Calculated properties

rev-vdW-DF2//r2SCAN+rVV10 gives the removal of one surface atom as SiH2(g) on initially clean Si(111)-(2×2) adatom–rest-atom surface after adsorption of 15.6 H atoms per nm² (A = 1.53 nm² per surface cell) (remark: not checked against measurements; a rebuilt layer, which a real surface needn't reach; an upper bound) a lowest removal energy found among the sites, with any ligands supplied by the surface of 2.66 eV.
rev-vdW-DF2//r2SCAN+rVV10 predicts that the removal of one surface atom as AlF3(g) on F/NiAl(110) with 8.7 F atoms nm⁻² adsorbed on the originally clean surface (A = 0.92 nm² per surface cell) (remark: not checked against measurements; a rebuilt layer, which a real surface needn't reach; an upper bound) has a lowest removal energy found among the sites, with any ligands supplied by the surface of 3.63 eV.
RPBE//r2SCAN+rVV10 predicts that the removal of one surface atom as CuCl2(g) on Cl-covered Cu(111) at a coverage of 6.1 Cl atoms/nm², starting from the clean surface (A = 0.66 nm² per surface cell) (remark: not checked against measurements; an upper bound) has a lowest removal energy found among the sites, with any ligands supplied by the surface of 2.81 eV.
HSE06//r2SCAN+rVV10 predicts that the removal of one surface atom as SiF3(g) on Si0.5Ge0.5(100)-(2×1) bearing one H on each dimer atom, following adsorption of 4.9 HF per square nanometre (A = 1.23 nm² per surface cell) (remark: not checked against measurements; a rebuilt layer, which a real surface needn't reach; an upper bound; one random arrangement of the alloy) has a lowest removal energy found among the sites, with any ligands supplied by the surface of 2.90 eV.
RPBE//r2SCAN+rVV10 gives the removal of one surface atom as AlF3(g) on fluorinated α-Al2O3 (0001) surface with 15.3 bridging F/nm², after uptake of 2.9 HF/nm² (A = 1.37 nm² per surface cell) (remark: not checked against measurements; a rebuilt layer, which a real surface needn't reach; an upper bound) a lowest removal energy found among the sites, with any ligands supplied by the surface of 1.94 eV.
r2SCAN+rVV10 gives the removal of one surface atom as AlO(g) on O-covered Al(111) at a coverage of 4.8 O atoms/nm², starting from the clean surface (A = 0.83 nm² per surface cell) (remark: not checked against measurements; an upper bound) a lowest removal energy found among the sites, with any ligands supplied by the surface of 6.61 eV.
rev-vdW-DF2//r2SCAN+rVV10 gives the removal of one surface atom as H2O(g) on rearranged form of amorphous SiO2 with F, after adsorbing 5.5 HF per nm² (1.45 nm² cell) (remark: not checked against measurements; a rebuilt layer, which a real surface needn't reach; an upper bound; one patch of a glass that a learned potential made) a lowest removal energy found among the sites, with any ligands supplied by the surface of 0.63 eV.
HSE06//r2SCAN+rVV10 predicts that the removal of one surface atom as HfBr4(g) on amorphous HfO2 with 6.7 OH per nm², after replacing 6.7 OH per nm² by Br (1.20 nm² cell) (remark: not checked against measurements; a rebuilt layer, which a real surface needn't reach; an upper bound; one patch of a glass that a learned potential made) has a lowest removal energy found among the sites, with any ligands supplied by the surface of 2.49 eV.
RPBE//r2SCAN+rVV10 predicts that the removal of one surface atom as InF3(g) on initially bare amorphous InGaZnO4, after adsorbing 6.0 HF per nm² (1.16 nm² cell) (remark: not checked against measurements; a rebuilt layer, which a real surface needn't reach; an upper bound; one patch of a glass that a learned potential made) has a lowest removal energy found among the sites, with any ligands supplied by the surface of 2.52 eV.
rev-vdW-DF2//r2SCAN+rVV10 gives the removal of one surface atom as GeH(g) on originally adsorbate-free Ge(100) with buckled dimer rows in p(2×2) order, with 3.1 H nm⁻² added by adsorption (A = 1.28 nm² per surface cell) (remark: not checked against measurements; an upper bound) a lowest removal energy found among the sites, with any ligands supplied by the surface of 4.59 eV.
HSE06//r2SCAN+rVV10 predicts that the removal of one surface atom as ZrF4(g) on fluorinated ZrO2(001) (monoclinic), 7.5 bridging F nm⁻², after adsorption of 5.6 HF nm⁻² (A = 1.07 nm² per surface cell) (remark: not checked against measurements; a rebuilt layer, which a real surface needn't reach; an upper bound) has a lowest removal energy found among the sites, with any ligands supplied by the surface of 2.71 eV.
RPBE//r2SCAN+rVV10 predicts that the removal of one surface atom as RuF(g) on F-covered Ru(0001) at a coverage of 7.9 F atoms/nm², starting from the clean surface (A = 0.76 nm² per surface cell) (remark: not checked against measurements; an upper bound) has a lowest removal energy found among the sites, with any ligands supplied by the surface of 5.70 eV.
HSE06//r2SCAN+rVV10 predicts that the removal of one surface atom as SnCl4(g) on initially bare rutile SnO2(110) surface at HCl coverage of 7.0 nm⁻² (A = 1.29 nm² per surface cell) (remark: not checked against measurements; a rebuilt layer, which a real surface needn't reach; an upper bound; sensitive to the slab's thickness) has a lowest removal energy found among the sites, with any ligands supplied by the surface of 2.61 eV.
HSE06//r2SCAN+rVV10 gives the removal of one surface atom as H2O(g) on initially bare (111)-oriented bixbyite In2O3 after a surface uptake of 13.5 × 10¹⁴ H atoms/cm² (A = 1.78 nm² per surface cell) (remark: not checked against measurements; a rebuilt layer, which a real surface needn't reach; an upper bound; electrons probably enter the slab's conduction band, so it's sensitive to the cell and method; its electronic state is in doubt) a lowest removal energy found among the sites, with any ligands supplied by the surface of 1.09 eV.